At the r2SCAN level, trigonal ordered Ga0.5Al0.5As0.5Sb0.5 (11-20) [P3m1] (d_slab = 8.3 Å) shows an E_vac − E_VBM of 5.2 eV.